## Mg3NbO5 [C2/m]
r²SCAN results
ΔEf: -2.77 eV per atom

## V2ZnSn2 [Pbcm]
r²SCAN results
ΔEf: 0.01 eV per atom

## Ti2CuAl3 [P63/mmc]
r²SCAN results
ΔEf: -0.44 eV per atom

## Zr6AlGe [P4/mbm]
r²SCAN results
ΔEf: -0.36 eV per atom

## YVI5 [P2/c]
r2SCAN+U+rVV10 results
ΔEf: -1.25 eV per atom

## Lu2MoFe3 [P63/mmc]
r²SCAN results
ΔEf: 0.03 eV per atom

## BaMnSbSe4 [C2/m]
r²SCAN results
ΔEf: -1.05 eV per atom

## LaTiSbS6 [P-1]
r2SCAN+rVV10 results
ΔEf: -1.24 eV per atom

## ordered Mg0.5Zn0.5Se [R3m]
HSE results
ΔEf: -1.13 eV per atom

## cubic Fe3O4
HSE results
ΔEf: -1.73 eV per atom
observed: formation enthalpy -1117.1 kJ/mol, or -1.654 eV/atom (magnetite, 298 K)

## Sc5Si6 [Cmmm]
r²SCAN results
ΔEf: -0.76 eV per atom

## CoHf2Se6 [P-3m1]
r2SCAN+rVV10 results
ΔEf: -1.11 eV per atom

## Sn(OH)Br [R-3]
r2SCAN+rVV10 results
ΔEf: -1.03 eV per atom

## Zr3Nb2Ge3 [P4bm]
r²SCAN results
ΔEf: -0.75 eV per atom

## half-Heusler ThNiSn
r²SCAN results
ΔEf: -0.73 eV per atom

## Ba4Mo2TcO12 [R-3m]
HSE results
ΔEf: -2.47 eV per atom

## Sc2Ni4Cu2Ga5 [Pm-3]
r²SCAN results
ΔEf: -0.49 eV per atom

## Sn2GeO4 [P2/c]
r2SCAN+rVV10 results
ΔEf: -1.60 eV per atom

## RuV2O7 [Cmmm]
r2SCAN+rVV10 results
ΔEf: -2.08 eV per atom

## LaCu3O6 [P21/c]
r²SCAN results
ΔEf: -1.42 eV per atom

## Mn2CoB2 [P4/mbm]
r²SCAN results
ΔEf: -0.40 eV per atom

## Sr3La2As4 [C2/m]
r²SCAN results
ΔEf: -1.53 eV per atom

## BaAl2ZrO6 [P-1]
r²SCAN results
ΔEf: -3.44 eV per atom

## CdMnO3 [R-3c]
r2SCAN+U results
ΔEf: -1.61 eV per atom

## BaCu4O5 [C2/m]
r²SCAN results
ΔEf: -1.18 eV per atom

## AgSbO3 [Pn-3]
r2SCANh results
ΔEf: -1.11 eV per atom

## LiCo5Mn6Si12N24 [P1]
r²SCAN results
ΔEf: -0.90 eV per atom

## YCoMnF7 [P212121]
r2SCAN+U results
ΔEf: -3.36 eV per atom

## Ag2BiGeO5 [P-1]
r2SCAN+rVV10 results
ΔEf: -1.03 eV per atom

## LaCo2Cu3 [P6/mmm]
r²SCAN results
ΔEf: 0.05 eV per atom

## NaPdZn [Pmmm]
r²SCAN results
ΔEf: -0.38 eV per atom

## BaMg2Sn [P4/nmm]
r²SCAN results
ΔEf: -0.47 eV per atom